Simulation summary

ordered InSe₀.₅S₀.₅, freestanding sheet by PBE+D3 (remark: doubtful) -> electron affinity 4.7 eV